Calculated properties

In2Ga2S3Se3 [R3]; r²SCAN; formation energy from the elements -0.61 eV per atom